Computed values

With HSE06, we obtain for a two-dimensional (2D) nanosheet of TiSnS<sub>4</sub> an ionisation energy of 6.91 eV.

Calculations on GdFe<sub>2</sub>Ge<sub>2</sub> (I4/mmm, No. 139) with PET-OMat-S (machine-learned potential) (remark: without LO-TO splitting) yield a top zone-centre optical mode of 297 cm-1.

Calculations on orthorhombic AgCuAs₂S₂ (Pmn2₁, orthorhombic) with SevenNet-0 (machine-learned potential) yield a cell volume per atom of 21.9 Å³/atom.

With PBE+D3(BJ), we obtain for ordered WS<sub>1.25</sub>Se<sub>0.75</sub> (Pm, No. 6) (under biaxial strain of -0.5% in the (001) plane) a direction-averaged hole mass m<sub>h</sub> (harmonic mean) of 0.731 m₀, an elastic strain energy of 0.857 meV per atom and a mean biaxial stress (tension positive) of -1.404 GPa.